Calculated properties

bare monoclinic HfO2(-111), C atom (in C3H10NSi; bonded to 3 H and Si; one of 3 alike) of reacted SiMe3(NHSiMe3) (split into C3H9Si (on O) and C3H10NSi (on Hf)), coverage 0.76 per nm² | r2SCAN ΔSCF on r2SCAN+rVV10 geometries (remark: not checked against measurements; other products may be lower) | core-level C 1s binding-energy shift (relative to C bonded to 3 H and Si in gaseous SiMe3(NHSiMe3)): -0.51 eV | initial-state part of the C 1s shift (relative to C bonded to 3 H and Si in gaseous SiMe3(NHSiMe3)): 0.35 eV | final-state (screening) part of the C 1s shift (relative to C bonded to 3 H and Si in gaseous SiMe3(NHSiMe3)): -0.86 eV
hydroxyl-covered (0001) face of alpha-Al2O3 bearing 15.3 bridged OH groups per square nanometre, C atom (in C13H17HfO; bonded to 3 H and O) of the adsorbed product of the step O-H* + Hf(MeCp)2Me(OMe) → O-Hf(MeCp)2(OMe)* + CH4, at a coverage of 0.73/nm² | r2SCAN ΔSCF on r2SCAN+rVV10 geometries (remark: not checked against measurements; the product may have lower forms) | core-level C 1s binding-energy shift (relative to C bonded to 3 H and O in gaseous Hf(MeCp)2Me(OMe)): -1.21 eV | initial-state part of the C 1s shift (relative to C bonded to 3 H and O in gaseous Hf(MeCp)2Me(OMe)): -0.35 eV | final-state (screening) part of the C 1s shift (relative to C bonded to 3 H and O in gaseous Hf(MeCp)2Me(OMe)): -0.86 eV
bare Mo(110), C atom (in C6H18N3Ti; bonded to 3 H and N; C-N 1.44 Å) of the adsorbed product of the step Ti(NMe2)4 → Ti(NMe2)3* + NMe2*, coverage 0.89 per nm² | RPBE ΔSCF on r2SCAN+rVV10 geometries (remark: not checked against measurements; the product may have lower forms; the hole is probably overscreened in this small cell) | C 1s BE shift vs. C bonded to 3 H and N in Ti(NMe2)4(g) (adsorbate-free surface WF added): -0.72 eV
Ru(0001), with a quarter layer of O in hcp hollows (2×2), C atom (bonded to H and 2 C; one of 5 alike) of intact adsorbed aniline, coverage 0.99 per nm² | RPBE ΔSCF on r2SCAN+rVV10 geometries (remark: not checked against measurements) | C 1s BE shift from C coordinated to H and 2 C in gaseous aniline (bonds to heavy atoms 1.39 and 1.39 Å), aligned to the vacuum level by adding the WF of the adsorbate-free surface: -0.63 eV
SiO2(101) (α-cristobalite, single SiOH: 4.9 nm⁻²), C atom (in C4H11N2, which has no bond to the surface; bonded to 2 N and C) of reacted N,N'-dimethylacetamidine (turned into C4H11N2 (with H from the slab, with no bond to the surface)), at a coverage of 0.61/nm² | r2SCAN ΔSCF on r2SCAN+rVV10 geometries (remark: not checked against measurements; other products may be lower; less sure, as electrons probably drifted into a level that the hole pulls down) | core-level C 1s binding-energy shift (relative to C bonded to 2 N and C in gaseous HMe-amd): 1.75 eV | final-state (screening) part of the C 1s shift (relative to C bonded to 2 N and C in gaseous HMe-amd): -0.77 eV
β-Si3N4(0001) with 6.0 NH2 and 6.0 NH per nm², C atom (bonded to 2 H, and to N of the surface) of intact adsorbed CH2, coverage 0.67 per nm² | HSE06 ΔSCF on r2SCAN+rVV10 geometries (remark: not checked against measurements; at best metastable, as a reacted form is lower) | C 1s binding energy shift relative to C bonded to 4 H in gas-phase CH4: -3.76 eV
Si(100)-(2×1) with the dangling bond of every dimer atom saturated by one H, C atom (in COS; bonded to O and S, and to Si of the surface) of reacted COS (inserted into a surface Si-Si bond), at a coverage of 0.85/nm² | HSE06 ΔSCF on r2SCAN+rVV10 geometries (remark: not checked against measurements; other products may be lower; less sure, as electrons probably drifted into a level that the hole pulls down) | ΔEB(C 1s) referenced to gas-phase COS (C bonded to O and S): -4.24 eV
clean RuAl(110) surface, C atom (bonded to H, 2 C and Zr; one of 5 alike) of intact adsorbed ZrCp(NMe2)3, at a coverage of 1.00/nm² | r2SCAN ΔSCF on r2SCAN+rVV10 geometries (remark: not checked against measurements; the hole is probably overscreened in this small cell; a charge-transfer final state, so the main line may lie higher) | core-level C 1s binding-energy shift (relative to C bonded to H, 2 C and Zr in gaseous ZrCp(NMe2)3, after adding the adsorbate-free surface's work function): -0.09 eV | final-state (screening) part of the C 1s shift (relative to C bonded to H, 2 C and Zr in gaseous ZrCp(NMe2)3, after adding the adsorbate-free surface's work function): -1.59 eV
4H-CSi, silicon-site ruthenium, 4H polytype, charge 0, on the Si site with 4 C at 1.89 to 1.90 Å, atom: C with 3 Si at 1.88 Å and 1 Ru at 1.98 Å, 2.0 Å from the defect | PBEsol ΔSCF on r2SCAN geometries (remark: such values missed their lab check) | C 1s XPS chemical shift vs. the equivalent site in the defect-free crystal: 0.09 eV | C 1s core-level binding energy shift relative to the average over C sites in the perfect crystal: 0.11 eV
Ir(111) with one fcc-bound O atom per four top-layer Ir atoms (2×2 periodicity), C atom (in C10H28N5Ta; bonded to N, and to 3 Ir of the surface) of reacted Ta(NMe2)5 (split into C10H28N5Ta (on Ir and O) and 2 × H (on Ir)), at a coverage of 0.98/nm² | RPBE ΔSCF on r2SCAN+rVV10 geometries (remark: not checked against measurements; other products may be lower) | C 1s core-level shift (CLS) referenced to C bonded to 3 H and N in a free Ta(NMe2)5 molecule, with the adsorbate-free substrate's work function added: -0.38 eV
SiO2/4H-SiC(11-20), C atom (bonded to 1 C at 1.31 Å and 2 Si at 1.83 to 1.84 Å; bonded to the added C; 6.4 Å into the 4H-SiC from the interface) at interstitial C (charge +1; spin moment 1 μB; 7.3 Å into the 4H-SiC from the interface) in a stack | HSE06 ΔSCF (remark: atoms' shifts narrowly missed their lab check; one small model of the interface; the mean of any spin-split line; includes a move of the unpaired electrons, which photoemission may not show) | C 1s chemical shift relative to the same atom in the absence of the defect: 1.00 eV
bare W(110) surface, C atom (bonded to 2 C, and to 3 W of the surface; one of 2 alike) of intact adsorbed 3-hexyne, at a coverage of 0.88/nm² | r2SCAN ΔSCF on r2SCAN+rVV10 geometries (remark: not checked against measurements) | core-level C 1s binding-energy shift (relative to C bonded to 2 C in gaseous hexyne, after adding the adsorbate-free surface's work function): -0.84 eV | initial-state part of the C 1s shift (relative to C bonded to 2 C in gaseous hexyne, after adding the adsorbate-free surface's work function): 2.54 eV | final-state (screening) part of the C 1s shift (relative to C bonded to 2 C in gaseous hexyne, after adding the adsorbate-free surface's work function): -3.38 eV